[rigid-ion Morse (force field)] BaSrZn2O4 (Amm2) (remark: doubtful: the cell and its end members may not have kept one structure): energy of mixing from BaZnO2 and SrZnO2 in the Cmcm structure = 6.447 meV/atom
[LDA] β-Sr2SiO4 (P21/c), Ir substituting for Si, 1 in 4: net spin moment of the cell = 3 μB, largest spin moment on one atom = 1.568 μB
[HSE06] YbBr2 (Pnnm), (010) surface, 10.2 Å film: mean distance to the nearest neighbour = 2.830 Å, distance between the film's outermost nuclei = 9.506 Å, shortest distance between two atoms = 2.791 Å
[HSE06] W5Mo (P4/mmm): density of states within about 0.2 eV of the Fermi level = 0.386 states/eV per atom
[PBEsol] Nb₃Rh (Pm-3n, cubic), tin substitutional on rhodium (Sn_Rh), 1 in 8: substitution energy = 0.52 eV
[LDA] CaScTiPt2 (I-4m2), (100) surface, 10.9 Å film (remark: doubtful: it includes the strain energy of another functional's geometry): surface energy = 1.47 J/m2
[PBEsol] LaIr₂Al₃ (P6/mmm, hexagonal), strontium substitutional on lanthanum (Sr_La), 1 in 6: density of states within about 0.4 eV of the Fermi level = 0.571 states/eV per atom
[MACE-MPA-0 (machine-learned potential)] Ti₂Sn (P6₃/mmc, hexagonal), magnesium substitutional on tin (Mg_Sn), 1 in 12: substitution energy = 1.64 eV
[PBEsol] Cu₄Au₄In (Cm, monoclinic): formation energy = -0.05 eV/atom
[PBEsol] anticotunnite Li₂S, (010) slab, 7.5 Å film: surface energy = 0.60 J/m2
[HSE06] Mg2SiO4 (Cmc21), Ru substituting for Mg (4-fold site), 1 in 12: lattice constant a = 2.767 Å, lattice constant b = 9.427 Å, lattice constant c = 9.430 Å, mean distance from the doped site to its 4 nearest neighbours = 2.052 Å, change in volume per atom = 1.651 %
[PBEsol] LaIrPtSi2 (P4/nmm), (100) surface, 6.3 Å film: density of states within about 0.2 eV of the Fermi level = 0.794 states/eV per atom
[HISS] Ag4CuZn5 (P4/mmm), (110) surface, 6.3 Å film: work function = 4.47 eV
[TPSS] α-CsReO₄ (remark: doubtful: it includes the strain energy of another functional's geometry): formation energy = -1.79 eV/atom; vs experimental value: CsReO4 (Pnma): formation enthalpy = -1076 kJ/mol (298 K)
[HSE12s] KHI₂ (I4/mcm, tetragonal), (100) slab, 7.9 Å film: computed band gap = 5.04 eV
[PBEsol] VNbO₄ (C2/m, monoclinic): formation energy = -2.61 eV/atom